PBEsol on HSE06 geometries gives N on O's site next to Zn on Al's site in α-Al2O3 in R-3c (charge +1, spin 1/2, about C1 symmetry, nucleus: O with 4 Al at 1.85 to 2.01 Å, 2.59 Å from the atom with the most spin) (remark: this charge is never the stable one) an isotropic ¹⁷O hyperfine constant A_iso of -13.6 MHz, an anisotropic part b of the ¹⁷O hyperfine interaction (A∥ = a_iso + 2b) of -9.91 MHz, a quadrupolar coupling constant χ of oxygen-17 of 1.80 MHz and a spin density integrated over the atom's Voronoi cell of 0.059 electrons. HSE gives an interstitial F atom adjacent to a S-for-O substitution in monoclinic HfO2 (charge 0, spin 1/2, on the O site with 3 Hf at a mean 2.08 Å, about C1 symmetry, nucleus: O with 3 Hf at 2.11 to 2.14 Å and 1 S at 2.24 Å, 2.24 Å from the atom with the most spin) (remark: this charge is never the stable one) an isotropic ¹⁷O hyperfine constant A_iso of -91.0 MHz, an anisotropic part b of the ¹⁷O hyperfine interaction (A∥ = a_iso + 2b) of -42.5 MHz, a quadrupolar coupling constant χ of oxygen-17 of -2.90 MHz, an EFG asymmetry parameter η of 0.82, a spin density integrated over the atom's Voronoi cell of 0.252 electrons and a local s-channel spin population (PAW-sphere projection) of 0.012 electrons.